Calculated properties

monoclinic NaSbTe₂ (No. 9) (start: HSE06) was studied in G0W0 from HSE06 (with r2SCAN's spin-orbit coupling added), where its minimum direct G0W0 band gap with spin-orbit coupling (HSE06 starting point) equals 1.16 eV and its smallest vertical gap relative to the band gap Eg, both from HSE06-based G₀W₀ with spin-orbit effects included equals 0.11 eV.
rhombohedral TlBO₃ (No. 167) (start: HSE06) was studied in G0W0 from HSE06 (with r2SCAN's spin-orbit coupling added), where its minimum direct G0W0 band gap with spin-orbit coupling (HSE06 starting point) equals 3.55 eV and its smallest vertical gap relative to the band gap Eg, both from HSE06-based G₀W₀ with spin-orbit effects included equals 0.55 eV.